Calculated properties

pyrophanite (manganese metatitanate), (0001) slab by r2SCAN+U => adsorption energy for H2O bound to a cationic metal or metalloid centre -0.88 eV, adsorption energy for NH3 bound to a cationic metal or metalloid centre -0.99 eV, relative energy of adsorption ΔE_ad(H2O) − ΔE_ad(NH3) at a surface metal or metalloid ion 0.11 eV
zircon lutetium vanadate, (100) slab by DFT (r2SCAN) => adsorption energy for H2O bound to a cationic metal or metalloid centre -0.92 eV, adsorption energy for NH3 bound to a cationic metal or metalloid centre -1.06 eV, relative energy of adsorption ΔE_ad(H2O) − ΔE_ad(NH3) at a surface metal or metalloid ion 0.14 eV
pyrochlore Ho2Mn2O7, (211) slab by DFT (r2SCAN) (remark: with the H2O split) => adsorption energy for H2O bound to a cationic metal or metalloid centre -2.75 eV, relative energy of adsorption ΔE_ad(H2O) − ΔE_ad(NH3) at a surface metal or metalloid ion -1.04 eV
ZrVO4 (P2/c), (010) surface by DFT (r2SCAN) => adsorption energy for H2O bound to a cationic metal or metalloid centre -1.04 eV, adsorption energy for NH3 bound to a cationic metal or metalloid centre -1.16 eV, relative energy of adsorption ΔE_ad(H2O) − ΔE_ad(NH3) at a surface metal or metalloid ion 0.12 eV
Gd5Y3O12 (I212121, #24), (111) slab by DFT (r2SCAN) (remark: with the H2O split) => adsorption energy for H2O bound to a cationic metal or metalloid centre -2.30 eV
BaBi2O6 (P-31m), (10-11) surface, on: cation by DFT (r2SCAN) => adsorption energy for H2O bound to a cationic metal or metalloid centre -0.97 eV, adsorption energy for NH3 bound to a cationic metal or metalloid centre -0.99 eV, relative energy of adsorption ΔE_ad(H2O) − ΔE_ad(NH3) at a surface metal or metalloid ion 0.02 eV
double perovskite barium nickel tungstate, (111) slab by r2SCAN+U (remark: with the H2O split) => adsorption energy for H2O bound to a cationic metal or metalloid centre -1.62 eV, relative energy of adsorption ΔE_ad(CO) − ΔE_ad(H2O) at a surface metal or metalloid ion 1.05 eV
Sr2Ga2O5 (Pbca), (100) surface by DFT (r2SCAN) => adsorption energy for H2O bound to a cationic metal or metalloid centre -1.13 eV, adsorption energy for NH3 bound to a cationic metal or metalloid centre -0.90 eV, relative energy of adsorption ΔE_ad(H2O) − ΔE_ad(NH3) at a surface metal or metalloid ion -0.22 eV